[PET-OMAD-S (machine-learned potential)] AsCl2Cu3P2 (Fmm2, orthorhombic), under an applied pressure of 3 GPa: volume = 18.0 Å³ per atom